First-principles data

compound  space group  theory  mean free path of electrons at 300 K [nm]
LiN  Immm  phonons alone in PBEsol, at 300 K  8.9
MgPt  P4/mmm  phonons alone in r2SCAN, at 300 K  50.1
Zr$_{2}$CS (zirconium carbosulfide)  R$\bar{3}$m  phonons alone in PBEsol, at 300 K  7.6
ordered CaMg$_{0.5}$Cd$_{0.5}$  P4/mmm  phonons alone in PBEsol, at 300 K  9.4
Co$_{2}$P (dicobalt phosphide)  Fm$\bar{3}$m  phonons alone in PBEsol, at 300 K  17.5
Li2BeSi  P63/mmc  phonons alone in PBEsol, at 300 K  22.9
TiOsB  P$\bar{6}$2m  phonons alone in PBEsol, at 300 K  5.9
TiP (titanium monophosphide)  P6$_{3}$/mmc  phonons alone in PBEsol, at 300 K  10.3
Ir$_{3}$AgZn$_{2}$Al$_{2}$  P4/mmm  phonons alone in PBEsol, at 300 K  27.6
B2 ScAl  -  phonons alone in PBEsol, at 300 K  13.0
ThIrSn  P$\bar{6}$2m  phonons alone in PBEsol, at 300 K  14.5
Pd$_{2}$CuIn  I4/mmm  phonons alone in PBEsol, at 300 K  33.2
ordered Sr$_{1.5}$Ca$_{0.5}$Pt  P$\bar{4}$m2  phonons alone in PBEsol, at 300 K  48.0
C16 Zr$_{2}$Ni  -  phonons alone in r2SCAN, at 300 K  2.1
KLaGe4  P-3m1  phonons alone in PBEsol, at 300 K  22.8
NiAlSi  F$\bar{4}$3m  phonons alone in PBEsol, at 300 K  14.4
Mg2Cu2GeSi  P4mm  phonons alone in PBEsol, at 300 K  16.4
TiTaOs$_{2}$  Fm$\bar{3}$m  phonons alone in PBEsol, at 300 K  3.0
ordered Na$_{0.5}$Li$_{0.5}$Au$_{2}$  F$\bar{4}$3m  phonons alone in PBEsol, at 300 K  13.4
LaB$_{6}$ (lanthanum hexaboride)  Pm$\bar{3}$m  phonons alone in PBEsol, at 300 K  24.4
YPt2In  P63/mmc  phonons alone in PBEsol, at 300 K  7.1
CuAl2-type Zr$_{2}$Rh  -  phonons alone in PBEsol, at 300 K  1.1
Sc3CoC4  Immm  phonons alone in PBEsol, at 300 K  5.2
ordered BaMg$_{0.5}$Cd$_{1.5}$  R$\bar{3}$m  phonons alone in PBEsol, at 300 K  2.0